With r²SCAN+rVV10, we obtain for C10H8I2N2Pd in C2/c a me* of 3.30 mₑ.
With r²SCAN+rVV10, we obtain for C16H14O6Zn in P2_1 a hole effective mass along a of 7.1 mₑ and a hole effective mass along [010] of 20 mₑ.
Calculations on Sr3MgGe2 in Ibam with DFT (r2SCAN) yield an average Bader charge of Sr of 1.28 e, an average Bader charge of Mg of 1.43 e and an average Bader charge of Ge of -2.63 e.
With DFT (r2SCAN), we obtain for ScMg2Zn3 in P-3m1 an ωp of 4.81 eV, an rms band velocity at the Fermi level of 7.02 ×10⁵ m/s, a product of resistivity and mean free path of 15.7 ×10⁻¹⁶ Ω m², a lowest plasma frequency ωp of 4.24 eV, a maximum plasma frequency of 5.07 eV and a ρλ product along the best axis of 14.2 ×10⁻¹⁶ Ω m².
With DFT (r2SCAN), we obtain for CaLaMg2Au4 in R-3m a ΔHf of -0.7 eV atom⁻¹.
Calculations on C16H16BLiO20 in I-4 with DFT (r2SCAN) yield a r2SCAN band gap without spin-orbit coupling of 4.07 eV.
With DFT (r2SCAN), we obtain for K2CaMgF6 in P4/mmm an average Bader charge of K of 0.90 e, an average Bader charge of Ca of 1.65 e, an average Bader charge of Mg of 1.79 e and an average Bader charge of F of -0.87 e.
With DFT (r2SCAN), we obtain for Ni3Rh2Ir2 in C2/m an avg. spin mag. moment per Rh (own + induced) of 0.32 μB.
With DFT (r2SCAN), we obtain for Y14Ge4O29F5 in P1 an electron DOS mass mde of 4.2 mₑ, a Nc at room temperature of 2.1e+20 cm^-3, an energy separation to the next conduction band of the same spin of 0.06 eV, an E_CBM(opposite spin) − E_CBM of 4.09 eV, a hole effective mass mh* of 6.7 mₑ and a mh* (DOS) of 3.9 mₑ.
With DFT (r2SCAN), we obtain for the 99Ru Mössbauer spectrum of La3RuSi2 in Pnma a Ru IS vs. Ru metal of -0.12 mm/s, a quadrupolar coupling constant at the Ru nucleus of 1.31 mm/s, an electric field gradient (EFG) Vzz at ruthenium nuclei of 16.9 ×10²¹ V/m² and an EFG asymmetry parameter η at the Ru site of 0.42.
With DFT (r2SCAN), we obtain for the 121Sb Mössbauer spectrum of Pd6InSb2 in P-62m a Sb IS vs. InSb of 0.81 mm/s, a quadrupolar coupling constant at the Sb nucleus of -7.70 mm/s, an electric field gradient (EFG) Vzz at antimony nuclei of 17.6 ×10²¹ V/m² and an EFG asymmetry parameter η at the Sb site of 0.00.
With DFT (r2SCAN), we obtain for SrCa3Ti4O12 in Pm a ΔHf of -3.4 eV atom⁻¹.